First-principles data

1. CdGeCl$_6$, sheet: DFT (PBEsol) mean electron mass 4.35 electron masses
2. Na$_3$Cl$_2$I (space group P$\bar{3}$m1, no. 164), substitutional Se impurity at the I site ($\mathrm{Se_{I}}$), 1 out of 4: PBEsol0 (remark: doubtful) net spin moment of the cell 1 μB
3. (11$\bar{2}$0)-oriented TaSi$_3$C$_4$ surface (space group P3m1, no. 156), 6.3 Å slab: DFT (PBE) ionization potential 4.5 eV
4. YAlO$_3$, (11-20) film, ~11 Å thick, outermost O replaced by S: HSE06@PBE calculated smallest direct gap 4.606 eV
5. Li2GaAlO4 (space group C2/m): DFT (PBEsol) bulk modulus 141 GPa
6. RuIr2NiSi8 (space group Cmmm), Ga substituting for Ir, 1 in 4: r2SCAN+rVV10 density of states within about 0.4 eV of the Fermi level 0.257 states/eV per atom
7. (100)-oriented Ga$_3$P$_2$As surface (space group I$\bar{4}$m2, no. 119), 3.9 Å slab: DFT (PBEsol) ionization potential 5.3 eV
8. (010)-oriented CoCuGaAs surface (space group Pmn2$_1$, no. 31), 5.8 Å slab: DFT (r2SCAN) surface energy 1.7 J/m²
9. (001)-oriented epsilon-CoSi surface, 4.4 Å slab: DFT (PBE) work function 4.6 eV [lab value: CoSi (P213): work function 4.87 eV (polycrystal)]
10. GaAl3As3Sb (space group Cm): DFT (PBEsol) hole mass (harmonic mean over directions) 0.186 m_e
11. As$_2$Se$_3$ (space group R$\bar{3}$m, no. 166), sheet, number of layers: 2: HSE06+D3(BJ) calculated smallest direct gap 0.915 eV [lab value: bulk As2Se3 (phase not stated): smallest direct gap 2.2 eV (single crystal, optical absorption and photoconduction)]
12. Mg$_2$Cd$_2$CaZnO$_6$ (space group Cm, no. 8): DFT (PBEsol) (remark: doubtful) mean electronic relative permittivity 4.273, long-wavelength refractive index (mean over directions) 2.067